Computed values

LDA run on SiS2-type beryllium chloride, V_Be^0, calculated in a cell of 30 atoms finished: net magnetic moment of the simulation cell (spin only) = 2 Bohr magnetons, maximum spin magnetic moment on a single atom = 0.224 Bohr magnetons
PBE run on cobalt nickel silicide (Co2NiSi6) in No. 164, In_Si (next to 1 Co and 3 Ni), with 4.17% indium finished: electronic density of states near the Fermi level (within about 0.4 eV) = 0.267 states/eV per atom
PBEsol run on FeCo3 intermetallic in No. 187, Ga_Fe, 1 of 9 replaced finished: substitutional energy = -0.83 eV
PBE+D3 run on CeCu2SiGe in I4mm, (100) surface, 4.1 Å film finished: magnetic moment = 0.17 μ_B/atom